{"compound": "bare W(110)", "system": "reaction Hf(NMe2)4 → C8H23HfN4* + H* (by C-H scission; Hf(NMe2)4 = tetrakis(dimethylamido)hafnium) at a full inhibitor layer of CF3C2H4SH (bound by CF3C2H4SH → C3H4SF3* + ½ H2; 6.1 per nm²), less one molecule per cell,, 1.48 nm² cell, gas at 10 Pa", "method": "transition-state theory on r²SCAN+rVV10", "remark": "not checked against measurements; the reference layer relaxed to a lower form; with estimated vibrations", "Arrhenius activation energy of the reaction from the adsorbed state (250 °C) [eV]": 2.30, "log10 of the prefactor of the reaction from the adsorbed state in s⁻¹ (250 °C)": 8.5, "log10 of the rate constant of the reaction from the adsorbed state in s⁻¹ (250 °C)": -13.6, "log10 of the reverse rate constant in s⁻¹ (250 °C)": -2.9, "log10 of the reaction probability per collision (250 °C)": -27.7}
{"compound": "β-Si3N4(0001) with 6.0 Si-H/nm² and 6.0 NH/nm²", "system": "reaction Si-H* + Ru(tmm)(CO)3 → Si-Ru(CO)3(tmm·H)* (Ru(tmm)(CO)3 = tricarbonyl(trimethylenemethane)ruthenium), 1.50 nm² of surface per supercell", "method": "optB88-vdW//r²SCAN+rVV10", "remark": "r2SCAN+rVV10 missed its lab check on barriers; from a constrained structure, not a true saddle", "activation barrier (from the adsorbed state) [eV]": 1.86, "transition-state energy (relative to the separated reactants) [eV]": 1.22}
{"compound": "TiN(111), with a full layer of O in the places of the next N, and H on one O in three, carrying the product of Ru(chd)(CO)3 → Ru(chd)(CO)2* + CO", "system": "H2 adsorbed, 0.93 nm² of surface per supercell", "method": "r²SCAN+rVV10", "change in the cell's dipole moment on adsorption (positive if its positive end points outward) [e Å]": 0.03, "change in work function on adsorption [eV]": -0.04, "zero-point correction to the adsorption energy [eV]": 0.07, "harmonic entropy of adsorption (250 °C, 1 bar) [J/(mol K)]": -75}
{"compound": "monoclinic HfO2(-111) hydroxylated to 2.3 OH/nm² at terminal sites and 2.3 OH/nm² at bridging sites", "system": "reaction Ru(dmbd)(CO)3 → RuC9H10O3* (in which the surface's O-H bond parts; Ru(dmbd)(CO)3 = tricarbonyl(2,3-dimethylbutadiene)ruthenium), 1.31 nm² of surface per supercell", "method": "r²SCAN+rVV10", "C-O distance at the transition state (a bond that the reaction forms) [Å]": 1.98, "O-H distance at the transition state (a bond that the reaction breaks) [Å]": 1.46, "lower bound on the transition state's imaginary frequency [cm-1]": 182}
{"compound": "a-SiO2 (4.1 OH/nm²)", "system": "MoCl5 adsorbed on a full inhibitor layer of phenol (bound by phenol + OH* → C6H5O* + H2O; 4.1 per nm²), 1.45 nm² of surface per supercell", "method": "optB88-vdW//r²SCAN+rVV10", "remark": "not checked against measurements; one patch of a glass that a learned potential made; the slab has a lower form", "molecular adsorption energy (negative if bound) [eV]": -0.88}
{"compound": "Ru (0001), bare", "system": "reaction Hf(NMe2)4 → C8H23HfN4* + H* (by C-H scission; Hf(NMe2)4 = tetrakis(dimethylamido)hafnium) at a full inhibitor layer of phenol (bound by phenol → C6H5O* + ½ H2; 2.5 per nm²), A = 1.57 nm², P = 10 Pa", "method": "transition-state theory on rev-vdW-DF2//r²SCAN+rVV10", "remark": "not checked against measurements; with estimated vibrations", "Arrhenius activation energy of the reaction from the adsorbed state (250 °C) [eV]": 0.72, "log10 of the rate constant of the reaction from the adsorbed state in s⁻¹ (250 °C)": 1.7, "log10 of the reverse rate constant in s⁻¹ (250 °C)": 5.3, "log10 of the reaction probability per collision (250 °C)": -11.3}
{"compound": "Mo (110), bare", "system": "full inhibitor layer of pinacolborane (bound by HBpin → BC6H12O2* + ½ H2), supercell area 1.54 nm², surface density 2.6 molecules per nm²", "method": "r²SCAN+rVV10", "diameter of the widest opening [Å]": 1.2}
{"compound": "bare Cu(111)", "system": "reaction Ru(PhEt)(Et-chd) → RuC8H12* + C8H10* (Ru(PhEt)(Et-chd) = (1-ethyl-1,4-cyclohexadiene)(ethylbenzene)ruthenium), 1.48 nm² cell", "method": "RPBE//r²SCAN+rVV10", "remark": "r2SCAN+rVV10 missed its lab check on barriers; an approximate top, which may be no true saddle", "activation barrier (from the adsorbed state) [eV]": 1.30, "transition-state energy (relative to the separated reactants) [eV]": 1.98}
{"compound": "a-Al2O3 (7.2 OH/nm²)", "system": "reaction C10H23OSi* + H2 → C10H24OSi + H* at a full inhibitor layer of (dimethylamino)dimethyl(octyl)silane (bound by SiMe2(nOct)(NMe2) + H* → SiC10H23* + C2H7N; 2.7 per nm²), A = 1.11 nm², P = 10 Pa", "method": "transition-state theory on HSE06-D3(BJ)//r²SCAN+rVV10", "remark": "r2SCAN+rVV10 missed its lab check on layers' densities and losses; crowded by its periodic images; includes a surface proton's move; one patch of a glass that a learned potential made; the loss may only thin the layer; the slab has a lower form", "log10 of the net rate per site in s⁻¹, ignoring competing reactions (150 °C)": -19.7, "log10 of the net rate per site in s⁻¹, ignoring competing reactions (250 °C)": -14.0, "log10 of the net rate per site in s⁻¹, ignoring competing reactions (350 °C)": -11.1, "log10 of the net rate per site in s⁻¹, ignoring competing reactions (450 °C)": -9.2}